With r²SCAN+D3(BJ)-ATM, we obtain for Cd₂Cs₄Se₃S [Cm] an energy relative to the composition-weighted average of Cs₂CdS₂ and Cs₂CdSe₂ in their Ibam forms of 1.517 meV/atom.